Calculated properties

* CSe2 (carbon diselenide) (Pbcn, #60), under 3 GPa: MACE-MPA-0 (machine-learned potential) (remark: doubtful: it includes the strain energy of another functional's geometry) enthalpy difference with respect to the P42/mnm structure 2.52 meV/atom